{"compound": "scandium protactinium selenide ScPaSe4", "space_group": "C2/m", "method": "r2SCAN+rVV10 shifted to the HSE06 gap", "calculated absorption threshold measured from the band-gap energy [eV]": 0.32, "threshold energy for direct absorption of 10 per micrometer [eV]": 2.75, "α at 589 nm (direct transitions only) [per μm]": 0.027, "photovoltaic efficiency limit of a 0.5 μm film from direct optical transitions [%]": 14.7}
{"compound": "La4Pd2Ga5", "space_group": "P2/m", "method": "r²SCAN", "number of electrons in occupied 5d states per La atom": 2.1, "La 5d-band center vs. EF (occupied states) [eV]": -2.20, "number of electrons in occupied 4f states per La atom": 0.2, "La 4f-band center vs. EF (occupied states) [eV]": -1.52, "number of electrons in occupied 4d states per Pd atom": 9.2, "Pd 4d-band center vs. EF (occupied states) [eV]": -3.43}
{"compound": "intermetallic Pd5Pt2Zn", "space_group": "Pbam", "method": "r²SCAN", "unscreened free-carrier plasma energy ħω_p [eV]": 4.51, "unscreened plasma energy (minimum over polarisation directions) [eV]": 4.22, "plasmonic quality factor −ε1/ε2 at 633 nm": 0.82, "solar absorptance of an opaque sample [%]": 26, "fraction of daylight transmitted by a 10-nm-thick film [%]": 22, "spectral width of the indefinite-permittivity range [eV]": 0.00}
{"compound": "La2Co2SnSi", "space_group": "P4mm", "method": "r²SCAN", "shear modulus of elasticity [GPa]": 33.7, "Young's modulus [GPa]": 84.9, "transverse contraction ratio": 0.26, "theoretical density [g/cm³]": 6.68, "K [GPa]": 58.6, "universal elastic anisotropy index": 1.2}
{"compound": "C16H13NO6W", "space_group": "P-1", "method": "r2SCAN+rVV10", "Bader volume averaged over N sites [Å^3]": 11.3, "Bader volume averaged over H sites [Å^3]": 6.8, "Bader volume averaged over W sites [Å^3]": 13.1, "Bader volume averaged over C sites [Å^3]": 10.0, "Bader volume averaged over O sites [Å^3]": 18.3}
{"compound": "intermetallic SrLa2Rh2", "space_group": "C2/m", "method": "r²SCAN", "interband ε2 at 0.5 eV": 29, "interband ε2 at 0.75 eV": 27, "interband ε2 at 1 eV": 26, "interband ε2 at 1.25 eV": 23, "interband ε2 at 1.5 eV": 18, "interband ε2 at 2 eV": 14}
{"compound": "Ca2Cl5Cs3I2", "space_group": "I4/mmm", "method": "HSE06", "calculated minimum vertical gap between the valence and conduction bands [eV]": 5.60, "calculated band gap in the presence of spin-orbit coupling [eV]": 5.27, "calculated minimum direct band gap with spin-orbit coupling [eV]": 5.27}
{"compound": "Sr3Re2O9", "space_group": "R-3m", "method": "r²SCAN", "volume-specific absorption cross-section σ_abs/V of a small sphere in H₂O (400–700 nm) [μm²/μm³]": 0.72, "volume-specific absorption cross-section σ_abs/V of a small sphere in H₂O (700–1350 nm) [μm²/μm³]": 29}